Q: What does DFT (r2SCAN) give for Ag4SO4Te in P213, No. 198?
A: The shear modulus G is 16 GPa and the Young's modulus E is 43 GPa.